Relaxed structures from a DFT study of interstitial H in amorphous In-Sn-Zn oxide (In:Sn:Zn = 1:1:1)

They can include metastable forms and reference structures, such as a clean host or a free molecule. Learned potentials proposed many of the starting structures, and made any amorphous part.

A periodic cell (HIn20O90Sn20Zn20, charge -1), relaxed in r2SCAN:
151
Lattice="12.3879 0 0 0 12.3879 0 0 0 12.3879" pbc="T T T"
O 3.432 5.54 0.128
In 10.732 6.753 0.124
O 12.074 0.408 0.207
Sn 1.475 1.387 0.213
O 2.971 12.341 0.227
O 2.649 3.024 0.284
O 0.059 3.189 0.304
Sn 1.517 4.783 0.348
In 7.461 1.905 0.382
O 4.637 10.311 0.386
O 7.342 12.225 0.484
O 5.429 7.508 0.773
O 11.816 8.731 0.924
O 9.655 1.804 0.972
O 0.342 6.303 1.081
Sn 7.448 7.61 1.09
O 9.95 10.941 1.116
O 10.293 4.611 1.557
Sn 1.259 8.304 1.694
O 1.903 10.247 1.697
Sn 10.835 0.268 1.769
O 4.689 4.234 1.918
O 9.514 7.434 1.853
Zn 4.305 6.298 1.988
O 7.395 5.77 2.077
Zn 5.116 9.346 2.122
In 8.052 11.114 2.143
O 1.654 1.283 2.227
Zn 11.895 3.602 2.247
O 7.144 2.402 2.379
O 7.129 9.176 2.374
O 1.4 4.241 2.483
Zn 10.709 8.946 2.52
In 3.043 11.918 2.537
O 4.339 1.182 2.62
O 2.436 6.992 2.764
O 11.265 2.046 3.085
In 3.24 3.012 3.074
Zn 6.384 4.328 3.062
Sn 9.12 5.834 3.182
O 11.917 11.722 3.183
O 9.372 0.157 3.281
In 9.1 2.268 3.281
In 0.512 5.967 3.388
O 12.354 8.09 3.374
O 4.178 10.347 3.505
O 6.651 11.797 3.515
O 5.034 7.102 3.731
Sn 6.029 1.309 3.757
O 9.653 9.902 3.775
O 8.513 4.1 3.992
In 0.558 1.063 4.055
O 10.899 5.625 4.116
O 5.177 3.136 4.293
Zn 8.07 9.054 4.301
O 8.144 7.134 4.474
O 2.163 12.053 4.563
O 2.094 2.332 4.815
Sn 10.553 11.433 4.756
In 3.228 6.929 4.907
O 7.742 1.731 4.962
Zn 2.825 10.198 4.98
Zn 5.534 10.964 5.041
O 3.233 4.824 5.188
O 5.08 0.582 5.352
Sn 6.281 7.186 5.442
O 2.09 8.563 5.406
O 6.417 5.135 5.494
O 0.737 5.929 5.483
In 0.094 8.369 5.489
O 6.607 9.355 5.506
O 11.634 0.615 5.645
O 12.005 10.352 5.676
Sn 3.229 0.822 5.957
In 7.971 3.588 6.066
O 11.91 3.504 6.228
Sn 4.849 4.032 6.151
Sn 11.19 5.421 6.246
Zn 8.039 0.491 6.417
In 1.617 3.906 6.394
O 4.528 7.364 6.443
O 3.8 11.11 6.427
O 9.351 11.445 6.376
O 9.272 5.072 6.622
O 11.011 7.487 6.59
Zn 11.012 1.925 6.977
O 3.521 2.67 6.999
In 0.338 11.658 7.113
O 6.267 3.004 7.237
O 9.111 2.153 7.332
O 6.717 11.748 7.308
O 1.793 0.745 7.351
O 6.973 7.418 7.379
H 2.165 5.689 7.503
Zn 6.917 9.576 7.515
Zn 8.213 6.058 7.872
O 4.784 5.089 8.034
O 1.681 10.383 8.091
O 11.602 5.624 8.268
O 11.358 0.278 8.367
Zn 5.078 7.388 8.351
Sn 3.61 10.721 8.382
O 11.236 9.651 8.537
In 9.702 11.141 8.52
O 1.326 3.514 8.588
O 5.195 9.526 8.56
Sn 11.161 7.593 8.675
O 4.19 0.276 8.825
Sn 6.274 0.245 9.005
In 2.61 1.865 9.019
In 2.818 5.094 9.087
O 9.285 7.07 9.087
O 8.151 9.8 9.117
Sn 5.808 3.789 9.152
O 7.749 4.505 9.155
O 8.342 0.28 9.422
In 8.741 2.424 9.404
Zn 0.621 9.718 9.513
O 0.525 7.807 9.597
Zn 12.228 4.524 9.7
O 6.575 2.066 9.785
O 3.686 6.896 9.861
O 3.914 3.35 10.044
O 6.311 7.685 10.242
O 3.425 10.106 10.345
In 11.697 0.572 10.422
O 10.678 2.438 10.37
Sn 8.352 8.237 10.414
O 1.31 1.252 10.584
Zn 1.951 7.272 10.734
O 10.171 11.461 10.716
O 6.094 11.566 10.676
O 1.36 5.281 10.786
In 5.499 9.554 10.855
O 5.819 4.786 11.148
Zn 7.796 5.098 11.055
O 10.347 8.339 11.078
O 10.877 5.114 11.19
O 0.692 10.662 11.191
Zn 8.168 11.437 11.218
Zn 4.912 6.647 11.381
O 8.428 3.326 11.581
O 8.378 6.68 11.891
In 11.152 10.098 11.915
O 7.626 9.339 11.987
Sn 2.542 10.38 12.115
Sn 10.401 3.433 12.183
O 5.421 1.92 12.325
Sn 4.497 3.688 12.26
O 2.25 8.334 12.312
Zn 5.156 12.312 12.356

A periodic cell (HIn20O90Sn20Zn20, charge -1), relaxed in HSE06:
151
Lattice="12.3879 0 0 0 12.3879 0 0 0 12.3879" pbc="T T T"
O 3.419 5.521 0.131
In 10.73 6.752 0.128
O 12.069 0.43 0.216
Sn 1.47 1.383 0.202
O 2.947 12.331 0.225
O 2.633 3.019 0.259
O 0.05 3.197 0.296
Sn 1.506 4.778 0.346
In 7.455 1.914 0.406
O 4.632 10.324 0.363
O 7.357 12.243 0.48
O 5.435 7.503 0.793
O 11.823 8.742 0.945
O 9.658 1.817 0.998
O 0.344 6.303 1.069
Sn 7.447 7.601 1.095
O 9.954 10.974 1.12
O 10.289 4.612 1.551
Sn 1.262 8.297 1.685
O 1.93 10.226 1.696
Sn 10.839 0.286 1.78
O 4.663 4.207 1.907
O 9.51 7.414 1.852
Zn 4.286 6.293 1.996
O 7.4 5.767 2.084
Zn 5.135 9.381 2.075
In 8.064 11.129 2.131
O 1.666 1.291 2.216
Zn 11.887 3.597 2.238
O 7.14 2.406 2.394
O 7.149 9.185 2.353
O 1.394 4.246 2.469
Zn 10.712 8.917 2.54
In 3.042 11.911 2.531
O 4.35 1.16 2.609
O 2.428 6.999 2.762
In 3.231 2.965 3.039
O 11.271 2.041 3.089
Zn 6.357 4.33 3.055
Sn 9.121 5.82 3.18
O 11.915 11.738 3.187
O 9.385 0.157 3.293
In 9.097 2.256 3.288
In 0.525 5.969 3.385
O 12.37 8.081 3.375
O 4.192 10.347 3.489
O 6.669 11.816 3.489
Sn 6.026 1.312 3.759
O 5.026 7.027 3.767
O 9.671 9.901 3.791
In 0.568 1.059 4.048
O 8.552 4.089 3.998
O 10.904 5.637 4.103
O 5.151 3.126 4.287
Zn 8.079 9.035 4.29
O 8.132 7.117 4.461
O 2.176 12.056 4.543
O 2.102 2.327 4.798
Sn 10.565 11.435 4.76
In 3.236 6.915 4.939
O 7.732 1.742 4.963
Zn 2.851 10.194 4.981
Zn 5.555 10.95 4.99
O 5.068 0.552 5.32
O 3.232 4.832 5.263
O 2.1 8.555 5.393
O 6.416 5.115 5.495
O 0.738 5.906 5.468
Sn 6.287 7.165 5.451
In 0.109 8.39 5.468
O 6.614 9.341 5.497
O 11.651 0.614 5.641
O 12.015 10.363 5.686
Sn 3.231 0.812 5.944
In 7.979 3.599 6.064
O 11.918 3.514 6.232
Sn 4.855 4.01 6.152
Sn 11.2 5.42 6.225
Zn 8.05 0.504 6.426
In 1.621 3.895 6.392
O 4.545 7.377 6.448
O 3.772 11.126 6.445
O 9.376 11.468 6.382
O 9.286 5.079 6.617
O 11.05 7.487 6.566
Zn 11.012 1.926 6.965
O 3.541 2.635 6.98
In 0.343 11.671 7.119
O 6.281 3.014 7.234
O 1.803 0.742 7.34
O 9.117 2.17 7.341
O 6.722 11.77 7.317
O 6.983 7.402 7.373
H 2.131 5.737 7.544
Zn 6.906 9.573 7.514
Zn 8.239 6.058 7.894
O 4.779 5.06 8.028
O 1.67 10.408 8.123
O 11.591 5.634 8.248
O 11.365 0.265 8.378
Zn 5.076 7.407 8.354
Sn 3.597 10.74 8.392
O 11.217 9.637 8.537
In 9.705 11.138 8.527
O 1.354 3.516 8.564
Sn 11.163 7.596 8.634
O 5.18 9.552 8.557
O 4.191 0.272 8.845
Sn 6.274 0.24 9.008
In 2.607 1.862 9.01
Sn 5.808 3.782 9.145
In 2.833 5.092 9.076
O 9.303 7.1 9.102
O 8.158 9.797 9.116
O 7.74 4.495 9.169
O 8.342 0.276 9.427
In 8.729 2.415 9.406
Zn 0.596 9.717 9.523
O 0.477 7.805 9.629
Zn 12.239 4.578 9.696
O 6.574 2.061 9.759
O 3.687 6.886 9.863
O 3.918 3.34 10.03
O 6.303 7.716 10.245
O 3.424 10.117 10.349
In 11.681 0.581 10.429
O 10.638 2.42 10.396
Sn 8.35 8.25 10.428
O 1.296 1.251 10.579
Zn 1.946 7.266 10.722
O 10.189 11.456 10.717
O 6.093 11.577 10.674
O 1.37 5.271 10.787
In 5.499 9.576 10.841
O 5.797 4.777 11.145
Zn 7.775 5.082 11.075
O 10.868 5.114 11.205
O 10.304 8.356 11.151
O 0.685 10.642 11.215
Zn 8.174 11.441 11.217
Zn 4.917 6.647 11.382
O 8.421 3.321 11.608
O 8.339 6.687 11.889
In 11.146 10.101 11.94
O 7.61 9.348 11.98
Sn 2.536 10.373 12.112
Sn 10.391 3.435 12.19
Sn 4.477 3.687 12.248
O 5.426 1.939 12.321
O 2.241 8.335 12.306
Zn 5.145 12.331 12.338

A periodic cell (HIn20O90Sn20Zn20, charge -1), relaxed in r2SCAN:
151
Lattice="12.3879 0 0 0 12.3879 0 0 0 12.3879" pbc="T T T"
Zn 5.132 0.008 0.012
O 3.447 5.551 0.016
Sn 1.501 1.376 0.149
O 2.976 12.328 0.15
O 12.086 0.444 0.162
O 2.668 3.003 0.165
In 10.743 6.865 0.191
In 7.458 1.973 0.444
O 0.04 3.24 0.417
Sn 1.545 4.774 0.383
O 4.624 10.298 0.401
O 7.298 12.295 0.516
O 5.43 7.448 0.847
O 11.79 8.745 0.946
O 9.631 1.786 0.957
O 9.919 10.972 1.046
O 0.346 6.301 1.121
Sn 7.413 7.398 1.303
Sn 10.845 0.243 1.738
O 10.273 4.559 1.721
Sn 1.253 8.279 1.718
O 1.908 10.229 1.687
O 4.721 4.24 1.847
O 9.501 7.37 1.917
Zn 4.199 6.241 1.986
Zn 5.107 9.273 2.072
In 8.049 11.079 2.079
O 1.719 1.255 2.172
O 7.46 5.582 2.186
O 7.138 9.127 2.323
Zn 11.957 3.591 2.394
O 1.776 4.328 2.369
O 4.433 1.085 2.47
O 7.17 2.487 2.453
In 3.089 11.854 2.498
Zn 10.737 8.86 2.604
O 2.444 7.001 2.801
In 3.253 2.886 2.908
O 11.303 1.896 2.967
O 11.908 11.631 3.144
Zn 6.24 4.361 3.161
O 9.364 0.116 3.265
In 9.139 2.217 3.296
Sn 9.2 5.757 3.287
In 0.501 5.863 3.448
O 0.025 8.075 3.386
O 4.176 10.253 3.488
O 6.674 11.752 3.463
Sn 6.051 1.271 3.72
O 5.024 7.013 3.735
O 9.639 9.872 3.762
H 12.249 4.106 3.893
In 0.574 0.975 3.99
O 8.922 4.009 4.203
O 5.043 3.049 4.252
O 10.851 6.095 4.331
Zn 8.07 9.03 4.312
O 8.06 7.109 4.431
O 2.183 12.005 4.496
O 2.1 2.28 4.741
Sn 10.538 11.415 4.734
In 3.202 6.941 4.913
Zn 5.531 10.899 4.926
O 7.704 1.722 4.965
Zn 2.805 10.16 4.973
O 5.058 0.467 5.237
O 6.393 5.037 5.32
O 3.204 4.866 5.367
Sn 6.255 7.129 5.436
In 0.054 8.337 5.502
O 2.059 8.554 5.476
O 6.593 9.333 5.496
O 11.619 0.615 5.593
O 0.753 5.938 5.612
O 11.984 10.339 5.679
Sn 3.232 0.758 5.919
In 8.026 3.581 6.092
Sn 4.835 3.96 6.125
In 1.548 3.81 6.201
O 11.839 3.529 6.319
Sn 11.173 5.478 6.338
Zn 8.024 0.49 6.41
O 4.511 7.381 6.44
O 3.743 11.104 6.43
O 9.344 11.455 6.367
O 9.264 5.098 6.719
O 11.007 7.544 6.717
O 3.623 2.519 6.939
Zn 10.976 1.906 6.955
In 0.299 11.668 7.109
O 6.305 3.071 7.238
O 1.72 0.805 7.272
O 6.702 11.81 7.336
O 9.085 2.136 7.37
O 6.926 7.351 7.368
Zn 6.91 9.641 7.458
Zn 8.217 6.098 7.929
O 4.685 5.053 7.998
O 1.664 10.456 8.125
O 11.328 0.343 8.339
O 1.586 3.755 8.34
Zn 5.074 7.473 8.34
O 11.576 5.677 8.368
Sn 3.603 10.738 8.39
O 5.21 9.57 8.534
In 9.687 11.182 8.53
O 11.247 9.719 8.591
O 4.153 0.298 8.791
Sn 11.111 7.67 8.766
In 2.631 1.9 8.908
Sn 6.246 0.313 9.018
O 8.191 9.753 8.955
Sn 5.837 3.853 9.134
O 7.773 4.541 9.188
O 9.25 7.067 9.198
In 2.886 5.047 9.255
In 8.749 2.467 9.447
O 8.323 0.301 9.498
Zn 0.636 9.75 9.535
O 0.503 7.835 9.65
O 6.588 2.13 9.766
O 3.625 6.904 9.803
Zn 12.022 4.67 9.88
O 3.956 3.322 10.043
O 6.254 7.75 10.258
O 3.425 10.053 10.332
In 11.668 0.679 10.39
O 10.716 2.598 10.395
Sn 8.307 8.331 10.432
O 1.283 1.371 10.497
O 10.227 11.533 10.696
O 5.971 11.701 10.689
O 1.292 5.232 10.802
Zn 1.918 7.276 10.762
In 5.535 9.667 10.853
O 5.828 4.85 11.095
Zn 7.836 5.169 11.072
O 10.326 8.393 11.085
O 0.728 10.641 11.232
O 10.748 5.199 11.34
Zn 8.174 11.537 11.251
Zn 4.918 6.7 11.371
O 8.43 3.391 11.632
O 7.613 9.657 11.77
In 11.169 10.142 11.905
O 8.269 6.803 11.955
Sn 2.566 10.342 12.114
Sn 4.521 3.72 12.209
O 5.457 1.984 12.306
Sn 10.382 3.471 12.317
O 2.269 8.292 12.344

A periodic cell (HIn20O90Sn20Zn20, charge -1), relaxed in HSE06:
151
Lattice="12.3879 0 0 0 12.3879 0 0 0 12.3879" pbc="T T T"
O 3.442 5.531 0.015
Sn 1.498 1.37 0.143
O 2.651 2.998 0.133
O 12.081 0.467 0.175
In 10.742 6.879 0.199
O 2.955 12.317 0.156
O 0.025 3.26 0.411
Sn 1.543 4.764 0.384
O 4.616 10.304 0.372
In 7.45 1.979 0.472
O 7.318 12.312 0.499
O 5.433 7.444 0.866
O 9.631 1.798 0.998
O 11.796 8.74 0.961
O 0.35 6.292 1.115
O 9.933 10.998 1.063
Sn 7.408 7.382 1.32
O 10.259 4.559 1.716
Sn 1.256 8.27 1.71
O 1.931 10.207 1.689
Sn 10.854 0.262 1.758
O 4.714 4.221 1.842
O 9.495 7.347 1.915
Zn 4.187 6.228 1.985
Zn 5.122 9.295 2.021
In 8.059 11.096 2.055
O 1.715 1.261 2.164
O 7.46 5.574 2.188
O 7.164 9.134 2.291
Zn 11.929 3.588 2.382
O 1.805 4.331 2.355
O 4.421 1.086 2.479
O 7.162 2.473 2.471
In 3.082 11.858 2.496
Zn 10.737 8.831 2.619
O 2.441 7.005 2.799
In 3.249 2.877 2.91
O 11.302 1.897 2.993
Zn 6.219 4.369 3.175
O 11.912 11.65 3.155
O 9.379 0.106 3.283
In 9.123 2.195 3.312
Sn 9.199 5.73 3.275
In 0.515 5.862 3.434
O 0.037 8.06 3.383
O 6.689 11.777 3.419
O 4.191 10.255 3.46
Sn 6.039 1.275 3.726
O 5.025 6.948 3.758
O 9.672 9.859 3.794
H 12.278 4.123 3.875
In 0.583 0.979 3.993
O 8.929 3.993 4.2
O 5.027 3.037 4.263
O 10.846 6.071 4.309
Zn 8.092 9.006 4.307
O 8.047 7.087 4.409
O 2.197 12.014 4.48
O 2.1 2.282 4.748
Sn 10.557 11.415 4.742
Zn 5.573 10.878 4.846
In 3.218 6.922 4.922
O 7.689 1.725 4.971
Zn 2.844 10.163 4.972
O 5.045 0.418 5.2
O 6.39 5.016 5.322
O 3.215 4.862 5.412
Sn 6.264 7.105 5.441
O 2.085 8.546 5.45
In 0.087 8.363 5.476
O 6.607 9.322 5.485
O 11.636 0.613 5.595
O 0.754 5.928 5.586
O 12.005 10.352 5.693
Sn 3.239 0.746 5.913
In 8.037 3.589 6.09
Sn 4.843 3.939 6.138
In 1.543 3.82 6.187
O 11.845 3.545 6.316
Sn 11.176 5.48 6.3
Zn 8.037 0.502 6.421
O 4.528 7.378 6.434
O 9.368 11.475 6.373
O 3.693 11.125 6.46
O 9.274 5.108 6.711
O 11.042 7.55 6.667
Zn 10.985 1.909 6.95
O 3.681 2.466 6.934
In 0.31 11.686 7.118
O 6.331 3.093 7.244
O 1.732 0.809 7.265
O 6.698 11.834 7.342
O 9.096 2.153 7.377
O 6.935 7.324 7.359
Zn 6.895 9.662 7.453
O 4.696 5.028 8.005
Zn 8.239 6.091 7.957
O 1.643 10.475 8.166
O 1.648 3.751 8.301
O 11.575 5.703 8.33
Zn 5.083 7.487 8.333
O 11.337 0.335 8.35
Sn 3.58 10.755 8.407
O 5.187 9.592 8.527
In 9.688 11.182 8.534
O 11.228 9.709 8.588
Sn 11.108 7.686 8.695
O 4.146 0.292 8.816
In 2.632 1.895 8.897
O 8.199 9.746 8.94
Sn 6.236 0.314 9.017
Sn 5.846 3.848 9.138
O 7.775 4.532 9.214
O 9.275 7.104 9.205
In 2.911 5.026 9.259
In 8.737 2.451 9.446
O 8.315 0.293 9.489
Zn 0.606 9.746 9.557
O 6.59 2.124 9.748
O 0.431 7.828 9.699
O 3.614 6.887 9.795
Zn 12.01 4.831 9.915
O 3.966 3.308 10.038
O 6.242 7.773 10.254
O 3.415 10.057 10.336
In 11.656 0.684 10.4
O 10.641 2.546 10.444
Sn 8.301 8.347 10.438
O 1.274 1.359 10.495
Zn 1.916 7.279 10.744
O 10.242 11.526 10.693
O 5.953 11.715 10.678
O 1.309 5.236 10.804
In 5.53 9.686 10.833
O 5.806 4.839 11.093
Zn 7.811 5.157 11.107
O 10.263 8.419 11.171
Zn 8.174 11.549 11.233
O 0.715 10.619 11.264
O 10.726 5.204 11.365
Zn 4.922 6.697 11.367
O 8.412 3.398 11.684
O 7.588 9.688 11.73
In 11.155 10.145 11.932
O 8.215 6.82 11.956
Sn 2.559 10.334 12.117
Sn 4.506 3.714 12.21
O 5.459 1.997 12.309
Sn 10.364 3.464 12.325
O 2.257 8.292 12.339
Zn 5.116 0.024 12.373
